Calculated properties

r2SCAN predicts that interstitial Co at the intrinsic stacking fault on (111) in Si [Fd-3m] (charge +1) has a magnetic moment of Co (on the lowest site in the fault) of 1.17 μB and a magnetic moment of Co (far from the fault) of 1.61 μB.

RPBE ΔSCF on r²SCAN+rVV10 geometries predicts that a surface Ti atom (bonded to 5 N, and to C of the adsorbate; level with the adsorbate-free surface's top heavy atom) beside intact adsorbed 1,3-dimethylimidazol-2-ylidene on pristine TiN(100) (at a coverage of 0.86/nm²) (remark: its lab check passed, but had no case like this; its calibration, in a metal, may not carry over; the hole is probably overscreened in this small cell) has a core-level Ti 2p3/2 binding energy (from the Fermi level, calibrated to one measured line) of 454.88 eV.